Simulation summary

Formula & Symmetry & System & Functional & Remark & Result \\
\hline
IrNiFeMo & #119 & - & r2SCAN + SOC & - & magnetocrystalline anisotropy coefficient -0.031 MJ/m³; magnetic anisotropy energy (MAE) -0.010 meV per magnetic atom \\
GeSb2Te4(0001) [R-3m]/AlSb(111)B [F-43m] & - & - & r2SCAN+rVV10 with HSE06 band edges & this method missed its lab check & barrier height for holes going from the film to the substrate -0.18 eV; barrier height for electrons going from the substrate to the film -1.61 eV \\
C15H13HgNOS2 & Cc & - & r2SCAN+rVV10 & - & Hg NQCC (absolute value) 765 MHz; highest zero-field quadrupole resonance frequency of the Hg nuclei 388 MHz \\
InCaBr3 & #63 & free holes & HSE06 + SOC & - & Seebeck coefficient S at T = 300 K and doping concentration 1e+21 cm⁻³ 57 μV K⁻¹ \\
Au2AgPt & #123 & - & r2SCAN & - & Au NQCC (absolute value) 120 MHz; highest zero-field quadrupole resonance frequency of the Au nuclei 67.9 MHz \\
MnGa2S4 & Pm & - & r2SCAN + SOC & - & m_L(Mn) with the spin axis along [1 0 −0.35] 0.005 Bohr magnetons; m_L(Mn) with the spin axis along [0.41 0 1] 0.004 Bohr magnetons \\
K2Zn(H2P2O7)2·2H2O & #2 & free holes & HSE06 + SOC & The holes are so heavy that they may hop rather than move in bands, which the calculation assumes & Seebeck coefficient S at T = 300 K and doping concentration 1e+18 cm⁻³ 747 μV K⁻¹; Seebeck coefficient S at T = 300 K and doping concentration 1e+19 cm⁻³ 549 μV K⁻¹; Seebeck coefficient S at T = 300 K and doping concentration 1e+20 cm⁻³ 351 μV K⁻¹; Seebeck coefficient S at T = 300 K and doping concentration 1e+21 cm⁻³ 156 μV K⁻¹ \\
Al2MnHf6 & #189 & - & r2SCAN + SOC & - & orbital contribution to the Mn magnetic moment with spins oriented along the c axis -0.032 Bohr magnetons \\